Simulation summary

crystal  space group  system  functional  remark  result
sodium zinc phosphate (NaZnPO₄)  P2₁/c  Cl dopant on an O site, Wyck. 4e, frac. coords 0.31 0.64 0.09, defect's lowest-energy growth limit  r²SCAN with HSE06 band edges  -  formation energy with Fermi level at valence band top (charge +1) -1.54 eV; formation energy with Fermi level at valence band top (charge 0) 2.36 eV; formation energy with Fermi level at valence band top (charge -1) 5.86 eV
InGeS3  P-31m  (2-1-15) surface, ending in 0.5 S (out of InGeS3) over Ge0.5S1.5 (out of InGeS3), InGe0.5S1.5 (out of InGeS3), InGeS2.5 (out of InGeS3) and InGeS3  r²SCAN+rVV10  -  surface energy 0.42 J/m2
Cr3Si-type Mo₃Al  -  isolated Sn impurity  DFT (r2SCAN)  it replaces Al  heat of solution at saturation 0.26 eV; change of volume 5.9 Å³ per solute atom
Rb₂ZnH₄  Pnma  (100) face, Rb-terminated, with H beneath, from the bulk band edges  DFT (r2SCAN)  -  electron affinity -0.15 eV
ordered Ga₀.₅Al₀.₅P  R3m  (112̄0) face, GaAlP₂-terminated, with GaAlP₂ beneath, from the bulk band edges  DFT (r2SCAN)  -  electron affinity 3.85 eV
IGZO (InGaZnO₄)  P2/m  defect pair of Zn on the Ga site and an In vacancy, atomically ordered alloy  PBE0  Zn_Ga–v_In(-4) can rearrange into a lower defect; Zn_Ga–v_In(-4) may not be converged; Zn_Ga–v_In can rearrange into a lower defect  transition level above valence band (-3/-4) 2.34 eV
scheelite-type calcium selenate  -  Li dopant on a Ca site  hybrid DFT (HSE06)  -  transition level above valence band (+1/-1) 1.14 eV; transition level below conduction band (+1/-1) 4.64 eV
B2 LaMg  Pm-3m  (111) surface, ending in Mg over La  DFT (r2SCAN)  -  work function 3.34 eV
CrAu₄  I4/m  (110) face, Au-terminated, with Au and Cr beneath  DFT (r2SCAN)  -  surface energy 1.24 J/m2
CsNaTe  P4/nmm  H in an interstitial position  DD-RSH-CAM  -  transition level above valence band (+1/-1) 2.05 eV; transition level below conduction band (+1/-1) 1.77 eV
YNiAl₃  Pnma  (100) face, Y-terminated, with Al beneath  DFT (r2SCAN)  -  surface energy 1.69 J/m2
Ba₂Mg₃F₁₀  C2/m  Ba on the Mg site, Wyckoff site 4i, x = 0.43, y = 0, z = 0.55  DD-RSH-CAM  further charges may be stable  transition level above valence band (+1/0) 3.90 eV; transition level below conduction band (+1/0) 9.51 eV; transition level above valence band (0/-2) 12.47 eV; transition level below conduction band (0/-2) 0.93 eV